a-InGaZnO4 obtained at a quenching rate of 3 K ps⁻¹, O atom (bonded to 2 In and 1 Zn; 3.81 Å from the defect) at interstitial H (charge +1; as a hydroxyl; nearest metals Zn at 2.6 Å, Ga at 2.6 Å, Zn at 2.7 Å, In at 2.8 Å and In at 3.2 Å) by HSE06 on r2SCAN geometries (remark: such values missed their lab check; a learned potential made the glass; includes a lasting rearrangement of the glass) -> NQCC C_Q for ¹⁷O 5.59 MHz
TiN(111), with a full layer of O in the places of the next N, and H on one O in three, trichloro(cyclopentadienyl)hafnium adsorbed, 0.93 nm² cell by transition-state theory on optB88-vdW//r2SCAN+rVV10 (remark: not checked against measurements) -> Arrhenius activation energy of molecular desorption at 250 °C 0.90 eV, log10 of the rate constant for non-dissociative desorption in s⁻¹ at 150 °C 7.0, log10 of the rate constant for non-dissociative desorption in s⁻¹ at 250 °C 9.1, log10 of the rate constant for non-dissociative desorption in s⁻¹ at 350 °C 10.5, log10 of the rate constant for non-dissociative desorption in s⁻¹ at 450 °C 11.5
Li7Pb2 (P-3m1), r2SCAN structure by HSE06 -> (ρ₀λ)_a, constant mean free path 20.2 ×10⁻¹⁶ Ω m², (ρ₀λ)_c, constant mean free path 42.3 ×10⁻¹⁶ Ω m², resistivity times electron mean free path (same λ for all states, from the directional mean of the conductivity) 24.4 ×10⁻¹⁶ Ω m²
clean Si-Co-Si trilayer-terminated CoSi2(111), C atom (bonded to 2 H, C and Al, and to Co of the surface) of intact adsorbed AlEt3, θ = 0.91 nm⁻² by PBEsol ΔSCF on r2SCAN+rVV10 geometries (remark: its lab check passed, but had no case like this; at best metastable, as a reacted form is lower) -> C 1s binding energy (referenced to the Fermi level, calibrated to one measured line) 284.12 eV
a-InZnO (In:Zn = 1:2), O atom (neighbours Zn at 1.91 Å (which has 4 O), Zn at 2.00 Å (4 O), In at 2.21 Å (6 O), In at 2.48 Å (7 O); 2.75 Å from the defect) with the most spin in its sphere at interstitial H (charge 0; as H on metal; nearest metals Zn at 1.7 Å, Zn at 1.8 Å, Zn at 2.9 Å, In at 3.1 Å and Zn at 3.2 Å) by LAK on r2SCAN geometries (remark: a learned potential made the glass; this form is never the stable one in HSE06) -> s contribution to the local spin moment in the PAW sphere 0.005 electrons, atomic p spin population (PAW sphere) 0.169 electrons
N2O adsorbed on amorphous Si3N4 with 4.3 NH2 and 4.3 NH per nm², coverage 0.86 per nm², intact by r2SCAN+rVV10 (remark: one small patch, and a learned potential made the glass; the surface is metastable, as it has a lower form) -> minimum H-bond length, surface N-H···O (H···acceptor distance) 2.24 Å, largest change in N-N bond length on adsorption -0.003 Å, maximum change in N–O bond length upon adsorption 0.001 Å
aq. reaction producing H2O + Si(OH)(GeH3)2(SiH3) from H2O2 + SiH(GeH3)2(SiH3), in pure water, 1 M undissociated molecules, continuum solvation only by ωB97M-V/SMD//B3LYP-D4 (remark: checked against only a few measurements) -> G(products) − G(reactants) at 25 °C -395.1 kJ mol⁻¹, electronic energy of reaction -411.1 kJ mol⁻¹
gaseous IrO2(OH)2, name: dihydroxodioxoiridium by ωB97M-V//ωB97X-D3(BJ) (remark: not checked against measurements; the double hybrid and the other functionals disagree; spin-contaminated) -> E(neutral) − E(anion) at the anion's equilibrium geometry 5.20 eV
amorphous SiO2 with 4.1 OH per 100 Å² of surface, reaction O-H* + Ru(tmm)(CO)3 → O-Ru(CO)3(tmm·H)* (Ru(tmm)(CO)3 = tricarbonyl(trimethylenemethane)ruthenium) at a full inhibitor layer of HCOOH (bound by HCOOH + OH* → CHO2* + H2O; 4.1 per nm²), less one molecule per cell,, 1.45 nm² surface unit cell, gas-phase pressure of 10 Pa by transition-state theory on ωB97M-V//r2SCAN+rVV10 (remark: not checked against measurements; one patch of a glass that a learned potential made; the slab has a lower form; with estimated vibrations) -> Arrhenius activation energy Ea with the adsorbed state as initial state, T = 250 °C 1.20 eV, log10 of the rate constant from the adsorbed state in s⁻¹ at 250 °C 0.3, log10 of the rate constant of the reverse reaction in s⁻¹ at 250 °C 4.2, log10 of the forward turnover frequency in s⁻¹ at 250 °C, neglecting the reverse reaction -8.0
bilayer α-In2Se3 with oppositely polarized layers (tetrahedral sides inward) sliding from AcBbA BcCaB into AcBbA CaAbC registry, biaxially strained by +4%, stacking written from the bottom layer up, anion sites capitalized by r2SCAN+rVV10 (remark: not checked against measurements) -> energy per unit length of a shear soliton (FK model) 0.674 eV/nm, tensile domain-wall energy per unit length in the FK model 1.232 eV/nm, domain wall (DW) width (tensile type, Frenkel-Kontorova estimate) 5.35 nm
model native oxide of Cu: Cu2O(100), bridging OH coverage 5.6 per nm², reaction O-H* + HfCp2Cl2 → O-Hf(C5H5)2Cl* + HCl (HfCp2Cl2 = dichlorobis(cyclopentadienyl)hafnium), 1.43 nm² surface unit cell, gas-phase pressure of 10 Pa by transition-state theory on optB88-vdW//r2SCAN+rVV10 (remark: r2SCAN+rVV10 missed its lab check on sticking probabilities) -> log10 of the net rate per site in s⁻¹ at 150 °C, ignoring competing reactions 4.1, log10 of the net rate per site in s⁻¹ at 250 °C, ignoring competing reactions 3.8, log10 of the net rate per site in s⁻¹ at 350 °C, ignoring competing reactions 3.1, log10 of the net rate per site in s⁻¹ at 450 °C, ignoring competing reactions 2.5
bare Co(0001) slab, O atom (bonded to H and C) of intact adsorbed HCOOH, θ = 1.19 nm⁻² by RPBE ΔSCF on r2SCAN+rVV10 geometries (remark: not checked against measurements) -> O 1s core-electron binding energy shift (ΔCEBE) from the O with bonded neighbours H and C in HCOOH vapour, once the pre-adsorption work function is added to the surface value -2.57 eV
3C-SiC, B_Si center, 3C polytype, charge 0, spin 1/2, about C3v symmetry, nucleus: Si with 4 C at 1.88 to 1.91 Å, 4.9 Å from the atom with the most spin, mean of 3 alike by r2SCAN on HSE06 geometries -> atomic spin population (Voronoi partitioning) 0.009 electrons
the gas-phase reaction Al(CH3CH(CH2)CH3)2(CH3O) → Al(CH3O) + CH3CH(CH3)CH2CH2CH(CH3)CH3 by PBE0-D3(BJ) (remark: not checked against measurements) -> ΔHr(T = 298 K) 83.1 kJ mol⁻¹, reaction entropy change, ΔSr, at 298 K and 1 bar 149 J/(mol K)
pristine GaN (10-10) facet, surface Ga atom (bonded to 3 N, and to C of the adsorbate; 0.2 Å above the adsorbate-free surface's top heavy atom) beside reacted SiMe3Cl (split into C2H6ClSi (on Ga and N) and CH3 (on Ga)), θ = 1.01 nm⁻² by HSE06 ΔSCF on r2SCAN+rVV10 geometries (remark: its lab check passed, but had no case like this; other products may be lower) -> Ga 2p3/2 binding energy shift relative to the substrate peak 0.41 eV
NbCl* + H* → Nb* + HCl* on an Si-terminated NbSi2(10-12) slab by harmonic transition-state theory on r2SCAN+rVV10//rev-vdW-DF2 (remark: the same calculation in rev-vdW-DF2 missed its lab check on barriers) -> base-10 logarithm of the per-site forward rate constant in s⁻¹ at 200 °C and unit coverages -18.4, base-10 logarithm of the per-site forward rate constant in s⁻¹ at 300 °C and unit coverages -12.9, base-10 logarithm of the per-site forward rate constant in s⁻¹ at 400 °C and unit coverages -9.0